Calculated properties

| compound | symmetry | case | functional | remark | result |
|---|---|---|---|---|---|
| Pt16Ni2Nb9 | C2/m | middle pair | AM05 | doubtful: it includes the strain energy of another functional's geometry | pair binding energy (negative = bound) -0.053 eV |
| Ru2SrBaO6 | P63/mmc | - | rMS-RPBEl | - | DOS within ~0.4 eV of EF 0.573 states/eV per atom |
| Ti5O9 | P-1 | Mn substituting for Ti (site 1 of 6), 1 in 10 | PBEsol+DMFT | - | largest paramagnetic-state d-shell local moment at long times 4.722 μ_B; maximum instantaneous local moment of a d shell 4.753 μ_B |
| Ba2PtSi | Amm2 | Rb substituting for Ba (next to 6 Ba, 3 Pt and 4 Si), 1 in 16 | r²SCAN+SOC | doubtful: it includes the strain energy of another functional's geometry | substitution energy E_sub 0.97 eV |
| AgBO2 | C2/m | neutral Ag interstitial, 32-atom cell, from the pure elements | r²SCAN+D4 | - | formation enthalpy 2.24 eV |
| Ir6CrMn | P-6m2 | - | HSE | - | calculated E_gap 0.00 eV |
| MoTiSi | P31m | - | HSE | - | DOS within ~0.4 eV of EF 0.562 states/eV per atom |
| CaZrP | P4/nmm | (100) surface, 14.4 Å film | r²SCAN+SOC | - | DOS within ~0.2 eV of EF 0.543 states/eV per atom |